trigonal thallium europium sulfide (TlEu₂S₃) (P3̄m1)
functional: r2SCAN+rVV10
average Bader volume per Tl atom: 30.5 Å³
average Bader volume per Eu atom: 18.7 Å³
average Bader volume per S atom: 30.4 Å³